Computed values

| formula | system | theory | remark | result |
|---|---|---|---|---|
| Al(CH<sub>3</sub>)<sub>2</sub>Cl adsorbed on the Mo (111) facet | - | optB88-vdW//rev-vdW-DF2 | the same calculation in rev-vdW-DF2 missed its lab check | chemisorption or physisorption energy (negative if bound) -3.14 eV; formation energy (reference phases: Al(s), CH<sub>4</sub>(g), HCl(g), H<sub>2</sub>(g)) -3.21 eV |
| SiF<sub>4</sub>/Si(100)-p(2×2), clean surface with buckled dimers | coverage 0.85 × 10¹⁴ cm⁻², molecular state | rev-vdW-DF2//r2SCAN+rVV10 | the same calculation in r2SCAN+rVV10 missed its lab check; at best metastable, as a reacted form is lower in r2SCAN+rVV10 | E<sub>slab</sub>+ads − E<sub>slab</sub> − E<sub>ads</sub>,free -0.27 eV |
| SiCl<sub>3</sub>OC(CH<sub>3</sub>)(CHC(CH<sub>3</sub>)(O)) surface species on (011)-oriented, Si-terminated IrSi (axes chosen so that b < a < c) | - | optB88-vdW//rev-vdW-DF2 | the same calculation in rev-vdW-DF2 missed its lab check; a lower, chelated state may have been missed | chemisorption or physisorption energy (negative if bound) -2.33 eV; formation energy against CH<sub>4</sub>(g), H<sub>2</sub>O(g), SiH<sub>4</sub>(g), HCl(g) and H<sub>2</sub>(g) -0.05 eV |
| CF<sub>2</sub> adsorbed on monolayer WS<sub>2</sub> (freestanding) | coverage 0.72 × 10¹⁴ cm⁻², molecular state | ωB97M-V//r2SCAN+rVV10 | not checked against measurements | E<sub>slab</sub>+ads − E<sub>slab</sub> − E<sub>ads</sub>,free -0.16 eV |